First-principles data

| compound | system | functional | result |
|---|---|---|---|
| gaseous n-C3F7OCF=CF2 | name: perfluoro(propyl vinyl ether) | B2GP-PLYP-D3(BJ)//ωB97X-D3(BJ) | ionization energy without geometry relaxation 10.52 eV; adiabatic IP 9.46 eV; adiabatic electron affinity EA_ad 0.41 eV |
| the gas-phase abstraction AlH(CH3)2 + OH → Al(CH3)2 + H2O | - | ωB97X-D3(BJ) | Hirshfeld partial charge on the Al atom of the first product 0.37 e; O–H internuclear separation for the new bond in the second-listed product 0.96 Å; Mayer's bond order for the new oxygen-hydrogen bond in the second-listed product 1.00; Hirshfeld atomic charge of O in the second reaction product -0.33 e |